Calculated properties

Al3Ru2 (I4/mmm), Br_i defect, under 1 bar each of HBr and H2, if no compound forms by r2SCAN+rVV10 on rescaled r2SCAN geometries (remark: not checked against measurements; the small cell strains the interstitial, raising its energy) -> log₁₀ c_eq (dissolved Br atoms per host atom, T = 100 °C) -96.6, log₁₀ c_eq (dissolved Br atoms per host atom, T = 400 °C) -56.2, log₁₀ c_eq (dissolved Br atoms per host atom, T = 800 °C) -37.5
Co (Fm-3m), Br_i defect, ferromagnetic, under 1 bar each of HBr and H2, if no compound forms by PBEsol on rescaled RPBE geometries (remark: not checked against measurements; the small cell strains the interstitial, raising its energy) -> log₁₀ c_eq (dissolved Br atoms per host atom, T = 100 °C) -89.4, log₁₀ c_eq (dissolved Br atoms per host atom, T = 400 °C) -51.4, log₁₀ c_eq (dissolved Br atoms per host atom, T = 800 °C) -33.6
TaC (Fm-3m), Br_i defect, Br takes a site of C and pushes that atom out, under 1 bar each of HBr and H2, if no compound forms by PBEsol on rescaled r2SCAN geometries (remark: not checked against measurements; the small cell strains the interstitial, raising its energy) -> log₁₀ c_eq (dissolved Br atoms per host atom, T = 100 °C) -152.2, log₁₀ c_eq (dissolved Br atoms per host atom, T = 400 °C) -86.5, log₁₀ c_eq (dissolved Br atoms per host atom, T = 800 °C) -56.0